Computed values

When N2 O1 Ti2 in Cmc21, orthorhombic is calculated with LDA, the me* is 0.90 m₀. When Ba1 Mn1 O5 Y2 in Immm, orthorhombic is calculated with GGA-PBE, the calculated band gap is 0.0 eV.